bare W(110) slab, Mo(CO)6 adsorbed on a full inhibitor layer of (dimethylamino)trimethylsilane (bound by SiMe3(NMe2) → SiC5H14N* + ½ H2; 2.0 per nm²), less one molecule per cell,, cell footprint 1.48 nm², gas pressure set to 10 Pa by transition-state theory on rev-vdW-DF2//r2SCAN+rVV10 (remark: not checked against measurements; with estimated vibrations) → log10 of the equilibrium fractional coverage of the molecular (non-dissociated) precursor state at 250 °C, ignoring its reactions -9.8
amorphous SiO2 with 4.1 OH per nm², chlorotrimethylsilane adsorbed, 1.45 nm² cell, gas at 10 Pa by transition-state theory on HSE06-D3(BJ)//r2SCAN+rVV10 (remark: not checked against measurements; one patch of a glass that a learned potential made; the slab has a lower form) → log10 of the equilibrium fractional coverage of the molecular (non-dissociated) precursor state at 250 °C, ignoring its reactions -3.5
β-Si₃N₄(0001) surface with OH and NH densities of 6.0 and 6.0 nm⁻², respectively, HfCl4 adsorbed on a full inhibitor layer of bis(dimethylamino)dimethylsilane (bound by SiMe2(NMe2)2 + H* → SiC4H12N* + C2H7N; 2.0 per nm²), less one molecule per cell,, cell footprint 1.50 nm², gas pressure set to 10 Pa by transition-state theory on optB88-vdW//r2SCAN+rVV10 (remark: not checked against measurements; the slab has a lower form; with estimated vibrations) → log10 of the equilibrium fractional coverage of the molecular (non-dissociated) precursor state at 250 °C, ignoring its reactions 0.0
a-Al₂O₃ (7.2 OH/nm²), butylamine adsorbed, cell footprint 1.11 nm², gas pressure set to 10 Pa by transition-state theory on HSE06-D3(BJ)//r2SCAN+rVV10 (remark: not checked against measurements; one patch of a glass that a learned potential made; the slab has a lower form) → log10 of the equilibrium fractional coverage of the molecular (non-dissociated) precursor state at 250 °C, ignoring its reactions 0.0
bare Mo(110) slab, trimethylaluminium adsorbed, cell footprint 1.12 nm², gas pressure set to 10 Pa by transition-state theory on r2SCAN+rVV10 (remark: a lower, reacted state exists) → log10 of the equilibrium fractional coverage of the molecular (non-dissociated) precursor state at 250 °C, ignoring its reactions 0.0
pristine (100) surface of TiN, WCl5 adsorbed, cell footprint 1.16 nm², gas pressure set to 10 Pa by transition-state theory on r2SCAN+rVV10 (remark: not checked against measurements) → log10 of the equilibrium fractional coverage of the molecular (non-dissociated) precursor state at 250 °C, ignoring its reactions 0.0
bare NiAl(110), H2 adsorbed, 0.92 nm² cell, gas at 10 Pa by transition-state theory on optB88-vdW//r2SCAN+rVV10 (remark: not checked against measurements) → log10 of the equilibrium fractional coverage of the molecular (non-dissociated) precursor state at 250 °C, ignoring its reactions -11.6
a-HfO₂ (6.7 OH/nm²), ZrCl4 adsorbed, cell footprint 1.19 nm², gas pressure set to 10 Pa by transition-state theory on HSE06-D3(BJ)//r2SCAN+rVV10 (remark: not checked against measurements; includes a surface proton's move; one patch of a glass that a learned potential made) → log10 of the equilibrium fractional coverage of the molecular (non-dissociated) precursor state at 250 °C, ignoring its reactions 0.0
bare Ru(0001) slab, MoCl5 adsorbed on a full inhibitor layer of acetylacetone (enol) (bound by Hacac → C5H7O2* + ½ H2; 2.5 per nm²), less one molecule per cell,, cell footprint 1.57 nm², gas pressure set to 10 Pa by transition-state theory on rev-vdW-DF2//r2SCAN+rVV10 (remark: not checked against measurements; with estimated vibrations) → log10 of the equilibrium fractional coverage of the molecular (non-dissociated) precursor state at 400 °C, ignoring its reactions 0.0
bare Cu(111), RuO4 adsorbed on a full inhibitor layer of butanethiol (bound by BuSH → C4H9S* + ½ H2; 6.1 per nm²), 1.48 nm² cell, gas at 10 Pa by transition-state theory on rev-vdW-DF2//r2SCAN+rVV10 (remark: not checked against measurements; the adsorbed precursor is ionized, so this holds only at about one per cell; with estimated vibrations) → log10 of the equilibrium fractional coverage of the molecular (non-dissociated) precursor state at 250 °C, ignoring its reactions -4.5
a-Ta₂O₅ (4.7 OH/nm²), HfCl4 adsorbed on a full inhibitor layer of butylphosphonic acid (bound by BuPO3H2 + OH* → PC4H10O3* + H2O; 4.7 per nm²), cell footprint 1.27 nm², gas pressure set to 10 Pa by transition-state theory on HSE06-D3(BJ)//r2SCAN+rVV10 (remark: not checked against measurements; one patch of a glass that a learned potential made; the slab has a lower form; with estimated vibrations) → log10 of the equilibrium fractional coverage of the molecular (non-dissociated) precursor state at 250 °C, ignoring its reactions -7.9
a-TiO₂ (4.1 OH/nm²), HfCl4 adsorbed on a full inhibitor layer of acetic acid (bound by AcOH + OH* → C2H3O2* + H2O; 4.1 per nm²), less one molecule per cell,, cell footprint 1.46 nm², gas pressure set to 10 Pa by transition-state theory on rev-vdW-DF2//r2SCAN+rVV10 (remark: not checked against measurements; one patch of a glass that a learned potential made; with estimated vibrations) → log10 of the equilibrium fractional coverage of the molecular (non-dissociated) precursor state at 250 °C, ignoring its reactions -3.5
amorphous MoO₃ surface bearing 4.1 OH groups per square nanometer, a model of the native oxide on Mo metal, RuO4 adsorbed, cell footprint 1.46 nm², gas pressure set to 10 Pa by transition-state theory on rev-vdW-DF2//r2SCAN+rVV10 (remark: not checked against measurements; one patch of a glass that a learned potential made) → log10 of the equilibrium fractional coverage of the molecular (non-dissociated) precursor state at 250 °C, ignoring its reactions -9.0
hydroxylated monoclinic ZrO2(-111), with 4.5 bridging OH per nm², carrying the product of MoCl5 → MoCl4* + Cl*, H2 adsorbed, 1.33 nm² cell, gas at 10 Pa by transition-state theory on r2SCAN+rVV10 (remark: not checked against measurements; the precursor's own reaction is doubtful; the reference surface relaxed to a lower form) → log10 of the equilibrium fractional coverage of the molecular (non-dissociated) precursor state at 250 °C, ignoring its reactions -7.9
hydrogen-terminated silicon (110) surface with one H atom on each topmost Si, AsH3 adsorbed, cell footprint 1.25 nm², gas pressure set to 10 Pa by transition-state theory on r2SCAN+rVV10 (remark: not checked against measurements) → log10 of the equilibrium fractional coverage of the molecular (non-dissociated) precursor state at 250 °C, ignoring its reactions -9.1